At the rev-vdW-DF2//r2SCAN+rVV10 level, H2 adsorbed on amorphous Ta2O5 with 4.7 OH per nm², carrying the product of Ru(PhEt)(Et-chd) → RuC8H12* + C8H10* (and then C8H10 leaves to the gas) (1.27 nm² cell) (remark: not checked against measurements; includes a rearrangement of the surface; one patch of a glass that a learned potential made; the precursor's own reaction is doubtful; the slab has a lower form) shows an adsorption energy for molecular (undissociated) adsorption, negative if favourable of -0.20 eV. According to r2SCAN+rVV10, (1-ethyl-1,4-cyclohexadiene)(ethylbenzene)ruthenium adsorbed on a full inhibitor layer of aniline (bound by aniline → C6H6N* + ½ H2; 5.4 per nm²) on bare Cu(111) (1.48 nm² cell) (remark: not checked against measurements) has an adsorption energy for molecular (undissociated) adsorption, negative if favourable of -0.68 eV. According to RPBE//r2SCAN+rVV10, H2 adsorbed on a full inhibitor layer of CF3COOH (bound by CF3COOH → C2OF3* + O* + ½ H2; 3.4 per nm²) on pristine W(110) (A = 1.48 nm² per cell) (remark: r2SCAN+rVV10 missed its lab check on layers' densities and losses) has an adsorption energy for molecular (undissociated) adsorption, negative if favourable of 0.27 eV. According to rev-vdW-DF2//r2SCAN+rVV10, Co(CO)3(NO) adsorbed on a full inhibitor layer of (dimethylamino)trimethylsilane (bound by SiMe3(NMe2) + H* → SiC3H9* + C2H7N; 2.8 per nm²) on amorphous SiO<sub>2</sub> with 4.1 OH/nm² (A = 1.45 nm² per cell) (remark: not checked against measurements; one patch of a glass that a learned potential made; the slab has a lower form) has an adsorption energy for molecular (undissociated) adsorption, negative if favourable of -0.37 eV. At the optB88-vdW//r2SCAN+rVV10 level, H2 adsorbed on a full inhibitor layer of butyltrihydroxysilane (bound by Si(nBu)(OH)3 + OH* → SiC4H11O3* + H2O; 3.6 per nm²) on amorphous Al<sub>2</sub>O<sub>3</sub> with 7.2 OH/nm² (A = 1.11 nm² per cell) (remark: r2SCAN+rVV10 missed its lab check on layers' densities and losses; one patch of a glass that a learned potential made; the slab has a lower form) shows an adsorption energy for molecular (undissociated) adsorption, negative if favourable of -0.04 eV. At the r2SCAN+rVV10 level, Si2Cl6 adsorbed on a full inhibitor layer of butanethiol (bound by BuSH → C4H9S* + ½ H2; 5.6 per nm²), less one molecule per cell, on pristine (100) surface of TiN (A = 1.78 nm² per cell) (remark: not checked against measurements; the reference layer relaxed to a lower form) shows an adsorption energy for molecular (undissociated) adsorption, negative if favourable of -0.43 eV. According to optB88-vdW//r2SCAN+rVV10, tetrakis(dimethylamido)hafnium adsorbed on a full inhibitor layer of (dimethylamino)trimethylsilane (bound by SiMe3(NMe2) → SiC5H14N* + ½ H2; 2.0 per nm²), less one molecule per cell, on bare Rh(111) (0.99 nm² cell) (remark: not checked against measurements; its electronic state is in doubt; r2SCAN+rVV10's magnetism here may be an artefact) has an adsorption energy for molecular (undissociated) adsorption, negative if favourable of -1.34 eV. At the r2SCAN+rVV10 level, tetrakis(dimethylamido)hafnium adsorbed on a full inhibitor layer of butanoic acid (bound by nPrCOOH + OH* → C4H7O2* + H2O; 5.0 per nm²), less one molecule per cell, on amorphous HfO2 with 6.7 OH per nm² (1.19 nm² cell) (remark: not checked against measurements; one patch of a glass that a learned potential made) shows an adsorption energy for molecular (undissociated) adsorption, negative if favourable of -0.86 eV. At the rev-vdW-DF2//r2SCAN+rVV10 level, bis(cyclopentadienyl)nickel adsorbed on a full inhibitor layer of (dimethylamino)trimethylsilane (bound by SiMe3(NMe2) → SiC5H14N* + ½ H2; 1.9 per nm²), less one molecule per cell, on pristine Ru(0001) (A = 1.57 nm² per cell) (remark: not checked against measurements) shows an adsorption energy for molecular (undissociated) adsorption, negative if favourable of -3.53 eV. According to rev-vdW-DF2//r2SCAN+rVV10, (1,3-cyclohexadiene)(p-cymene)ruthenium adsorbed on wurtzite CoO(0001) with 5.7 bridging OH per nm² (a model of native cobalt oxide) (A = 1.40 nm² per cell) (remark: not checked against measurements; this method nearly closes the oxide's gap) has an adsorption energy for molecular (undissociated) adsorption, negative if favourable of -0.95 eV. According to HSE06-D3(BJ)//r2SCAN+rVV10, H2 adsorbed on β-Si3N4(0001) with 6.0 OH and 6.0 NH per nm², carrying the product of O-H* + MoCp2H2 → O-MoH(C5H5)2* + H2 (A = 1.50 nm² per cell) (remark: not checked against measurements; the slab has a lower form) has an adsorption energy for molecular (undissociated) adsorption, negative if favourable of -0.09 eV. At the r2SCAN+rVV10 level, bis(ethylcyclopentadienyl)ruthenium adsorbed on a full inhibitor layer of butanethiol (bound by BuSH → C4H9S* + H*; 4.4 per nm²) on clean NiSi(010) (Pnma setting, b the shortest axis) (A = 1.13 nm² per cell) (remark: not checked against measurements; the slab has a lower form) shows an adsorption energy for molecular (undissociated) adsorption, negative if favourable of -0.83 eV.